Computed values

formula, case, theory, adsorbate net charge from Bader charge analysis [e], adsorbate-induced work function change [eV], highest-frequency harmonic mode of the adsorbate [1/cm]
Ru(PF3)5 adsorbed on Ru(0001) precovered with 1.9 PF3 per nm², 1.59 nm² cell, rev-vdW-DF2, -0.09, -0.21, 901